First-principles data

According to r²SCAN with half a core hole, an O atom (neighbours Zn at 1.84 Å (which has 4 O), Zn at 1.92 Å (4 O), Zn at 1.92 Å (4 O)) in a-GaZnO (Ga:Zn = 1:5) (pristine, quenched model 4, 1 eV broadening, energies calibrated against the measured ZnO peak) (remark: not checked against measurements; a learned potential made the glass) has an O K-edge XAS peak cross-section (1st of 5 peaks) of 0.85 Mb, a σ_peak (O K-edge, 2nd of 5 peaks) of 0.99 Mb, an O K-edge XANES peak cross-section (peak 3 of 5) of 1.01 Mb, an O K-edge XAS peak cross-section (peak 4 of 5) of 0.63 Mb and an O K-edge XAS peak cross-section (peak 5 of 5) of 0.50 Mb. According to r²SCAN with half a core hole, an O atom (neighbours Ga at 1.89 Å (which has 4 O), In at 2.06 Å (5 O), In at 2.16 Å (6 O)) in amorphous In-Ga-Zn oxide (In:Ga:Zn = 3:2:1) (defect-free, quenched sample 8, 1 eV broadening, energy scale calibrated to ZnO's measured peak) (remark: not checked against measurements; a learned potential made the glass) has an O K-edge XAS peak cross-section (1st of 2 peaks) of 0.97 Mb and a σ_peak (O K-edge, 2nd of 2 peaks) of 1.00 Mb.